Calculated properties

compound; space group; case; method; result; observed
AlZnPS; R3m; (11-20) surface plane, d_slab = 5.7 Å; HISS; ionization energy 6.41 eV; -
Mo2NbSSe5; -; S(Se)⁰ (site 2 of 5) in a sheet, 27-atom simulation cell; HSE06 hybrid DFT; work function 5.68 eV; -
Al2ZrSi; I4/mmm; (100) surface plane, d_slab = 3.8 Å; MS-PBEl; work function 4.37 eV; -
Lu2O3; R-3c; (0001) surface, 9.8 Å film; GGA-PBEsol; calculated smallest direct gap 2.017 eV; bulk Lu2O3 (cubic, Ia-3): band gap 5.8 eV